Compound & Functional & Remark & Barrier height from the separately adsorbed reactants [eV] \\
\hline
Langmuir–Hinshelwood step cyclo[C(C(C)(CH₃))CHCHC(CH)CHCH](a) + O(a) → cyclo[C(C(C)(CH₃))CHCHC(C)CHCH](a) + OH(a) over Ru(101̄1) & rev-vdW-DF2 & this method missed its lab check & 1.25 \\
cyclo[CCHCHCHCH]* + O* → cyclo[CCCHCHCH]* + OH* on Mo(111) & optB88-vdW//rev-vdW-DF2 & the same calculation in rev-vdW-DF2 missed its lab check & 1.12 \\